Calculated properties

TaSnS2Se2 (P-3m1, no. 164), N_S, 1 in 8 by PBEsol => density of states within about 0.4 eV of the Fermi energy 0.389 states/eV per atom
MoPt2 (Immm, no. 71), (100)-oriented surface, 6.9 Å film by HSE06 (remark: doubtful: it includes the strain energy of another functional's geometry) => surface energy 2.67 J m-2
Ti4RhAg, (110) surface slab, about 8 Å thick, with Cu for the outermost Rh by HSE06 => net magnetization 0.39 μB/atom
TiTa6W5 (Immm), neutral Ta vacancy (next to 1 Ti and 7 W), 24-atom cell by MS1 => density of states within about 0.4 eV of the Fermi energy 0.941 states/eV per atom
TiPd (P21/m, no. 11), (010)-oriented surface, 11.3 Å film by HSE06 => density of states within about 0.2 eV of the Fermi energy 0.792 states/eV per atom
In7NP6 (Imm2, no. 44), V_P (q = 0) (site 3 of 3), 28-atom cell, from the pure elements by r2SCAN => ΔEf 2.41 eV
LaPdZnGe2 (I-4m2), (100) surface, 8.4 Å film by PBEsol => density of states within about 0.2 eV of the Fermi energy 0.494 states/eV per atom
BeTl2GeTe4 (I-42m), (001) surface, 6.5 Å film by HSEsol (remark: doubtful: it includes the strain energy of another functional's geometry) => surface energy 0.55 J m-2
BiAsSe (Pnma, no. 62), (110)-oriented surface, 3.5 Å film by r2SCAN => VBM depth below vacuum 5.19 eV
Zr6NO2 (Pnnm, no. 58), V_O (q = 0), 36-atom cell by HISS => density of states within about 0.4 eV of the Fermi energy 0.342 states/eV per atom
Ba2Cu2Cd2S5 (C2/m, no. 12) by optB88-vdW => electron band mass 0.22 m_e
CaPb2Te3 (P-3m1, no. 164), He_i (q = 0), 24-atom cell by B3PW91 => computed largest gap near EF 1.964 eV, computed gap between the highest occupied and lowest unoccupied levels 1.964 eV
Sr10Bi4O3 (I4/mmm, no. 139) by PBEsol => density of states within about 0.4 eV of the Fermi energy 0.468 states/eV per atom
FeSn2 (iron distannide) (I4/mcm, no. 140) by r²SCAN+rVV10 (remark: not the ground state) => density of states within about 0.4 eV of the Fermi energy 0.490 states/eV per atom, near-EF spin polarization -15.41 %, largest local magnetic moment (spin contribution) 2.384 Bohr magnetons; vs experimental value: ordered moment = 1.6 μB (tetragonal, for Fe, neutron diffraction)
Zr3S5Te (R3, no. 146) by PET-OMat-S+D3(BJ) (machine-learned potential) => Voigt–Reuss–Hill shear modulus 25.54 GPa, Young's modulus E in the Hill approximation 61.44 GPa, C11 117.2 GPa, C12 21.17 GPa, C13 9.43 GPa, C33 39.85 GPa
Hf5NbRu4 (P4/mmm) by GAM => density of states within about 0.2 eV of the Fermi energy 0.479 states/eV per atom
ordered PbS0.75Se0.25 (Pmmn, no. 59) by optB86b-vdW => computed Eg (direct) 0.394 eV
Ca2Al2O5 (C2A) (Ima2, no. 46), Se_Al (4-fold site), 1 in 8 by r²SCAN+rVV10 => net spin magnetic moment per cell 1 Bohr magnetons, largest local magnetic moment (spin contribution) 0.227 Bohr magnetons
Ba5SrS6 (C2/m, no. 12) by HSE06 => calculated density 4.181 g/cc, average nearest-neighbor distance 3.132 Å, a-axis lattice constant 7.778 Å, unit-cell edge length b 13.47 Å, c lattice constant 7.774 Å, ∠(a, c) of the conventional cell 109.5 °
Na3H2I (Immm, no. 71), (010)-oriented surface, 9.4 Å film by HISS => conduction band minimum below the vacuum level 0.98 eV
Ti4TaN4 (I4/m) by HSE06 => density of states within about 0.4 eV of the Fermi energy 0.296 states/eV per atom
Cs2TaClBr5 (I4mm, no. 107) by HLE17 => density of states within about 0.4 eV of the Fermi energy 0.874 states/eV per atom
InGa2AlAs4 (C2/m, no. 12), As_Ga (q = 0), 32-atom cell, from the pure elements by HSE06 (remark: doubtful: it includes the strain energy of another functional's geometry) => ΔEf 0.49 eV
Heusler TiCo2Al (Fm-3m), (110) surface, 4.1 Å film by LDA => density of states within about 0.2 eV of the Fermi energy 0.700 states/eV per atom, largest local magnetic moment (spin contribution) 0.000 Bohr magnetons